{"formula": "Sn2CrSe4", "sg": "Pbam, No. 55", "xc": "r²SCAN", "shear modulus [GPa]": 10.9, "Young's modulus [GPa]": 27.4, "Poisson ratio": 0.26, "density [g/cm³]": 5.61, "hydrostatic bulk modulus [GPa]": 15.6, "universal anisotropy index": 5.0}
{"formula": "Nb3TiBa4O12", "sg": "Im-3m, No. 229", "xc": "r2SCAN+U", "shear modulus [GPa]": 104, "Young's modulus [GPa]": 262, "Poisson ratio": 0.26, "density [g/cm³]": 6.54, "hydrostatic bulk modulus [GPa]": 182, "universal anisotropy index": 0.03}
{"formula": "Ti6CP2", "sg": "C2/m, No. 12", "xc": "r²SCAN", "shear modulus [GPa]": 101, "Young's modulus [GPa]": 251, "Poisson ratio": 0.25, "density [g/cm³]": 4.73, "hydrostatic bulk modulus [GPa]": 164, "universal anisotropy index": 0.22}
{"formula": "Au2Mg2Sb", "sg": "P4/mbm, No. 127", "xc": "r²SCAN", "shear modulus [GPa]": 21.9, "Young's modulus [GPa]": 60.1, "Poisson ratio": 0.37, "density [g/cm³]": 9.49, "hydrostatic bulk modulus [GPa]": 77.7, "universal anisotropy index": 0.85}
{"formula": "Rh4Ni", "sg": "I4/m, No. 87", "xc": "r²SCAN", "shear modulus [GPa]": 134, "Young's modulus [GPa]": 343, "Poisson ratio": 0.28, "density [g/cm³]": 11.8, "hydrostatic bulk modulus [GPa]": 259, "universal anisotropy index": 0.40}
{"formula": "MnMg14CuO16", "sg": "Pmmm, No. 47", "xc": "r2SCAN+U", "shear modulus [GPa]": 113, "Young's modulus [GPa]": 278, "Poisson ratio": 0.23, "density [g/cm³]": 3.95, "hydrostatic bulk modulus [GPa]": 169, "universal anisotropy index": 0.42}
{"formula": "W4ScO12", "sg": "C2/m, No. 12", "xc": "r2SCAN+U", "shear modulus [GPa]": 97.7, "Young's modulus [GPa]": 242, "Poisson ratio": 0.24, "density [g/cm³]": 7.64, "hydrostatic bulk modulus [GPa]": 156, "universal anisotropy index": 2.1}
{"formula": "C26H22CuN4O10", "sg": "P-1", "xc": "r2SCAN+rVV10", "shear modulus [GPa]": 5.6, "Young's modulus [GPa]": 14.8, "Poisson ratio": 0.32, "density [g/cm³]": 1.68, "hydrostatic bulk modulus [GPa]": 12.0, "universal anisotropy index": 4.2}